First-principles data

WHfTe3S [Cm] by rev-vdW-DF2 (remark: doubtful: it includes the strain energy of another functional's geometry) -> mixing enthalpy with respect to Cm WHfTe4 and Cm WHfS4 20.32 meV atom⁻¹